compound	system	theory	remark	thermodynamic transition level ε(+1/0) relative to the valence band maximum at a hydrostatic volumetric strain of +1.5% [eV]	thermodynamic transition level ε(+1/0) relative to the valence band maximum under +2% biaxial strain in the (001) plane [eV]	ε(+1/0) − E_VBM for the lowest-energy orientation under [100] uniaxial stress at -1% strain [eV]	ε(+1/0) − E_VBM for the lowest-energy orientation under [100] uniaxial stress at +1% strain [eV]
4H-SiC	N–As defect pair (N_C–As_Si), global-minimum configuration found for each charge state	HSE06	not checked against measurements	1.731	1.525	1.705	1.690